Simulation summary

formula	symmetry	system	functional	remark	result
β-Ga2O3	C2/m	Ca on Ga's site next to a vacancy of O, on the Ga site with 4 O neighbours at a mean 1.84 Å and the O site with 3 Ga neighbours at a mean 1.91 Å, net spin 2 μB at charge +3 and 1 μB at charge +2	HISS	such values missed their lab check	emission width at 0 K (electron capture at charge +3) 0.60 eV
4H-SiC	-	complex of Cl replacing C and As replacing Si, on the hexagonal site of C and the hexagonal site of Si, net spin 0 μB at charge 0 and 1 μB at charge -1	DD-r2SCAN	a lower electronic state was found; depends on the cell's size; such values missed their lab check	emission width at 0 K (hole capture at charge -1) 0.43 eV
corundum (Al2O3)	-	As replacing Al, net spin 1 μB at charge -1 and 0 μB at charge -2	DFT (r2SCAN)	such values missed their lab check	emission width at 0 K (hole capture at charge -2) 0.67 eV
monoclinic HfO2	P2_1/c, #14	complex of a H interstitial and Ta replacing Hf, net spin 1 μB at charge +1 and 0 μB at charge 0, in a metastable form at charge +1	HISS	one charge is never the lowest (negative U); a lower electronic state was found; one vibration describes it poorly; the host also self-traps holes; such values missed their lab check	emission width at 0 K (hole capture at charge 0) 0.56 eV
2H-AlN	-	Cr replacing Al, net spin 4 μB at charge -1 and 5 μB at charge -2	HISS	such values missed their lab check	emission width at 0 K (hole capture at charge -2) 0.54 eV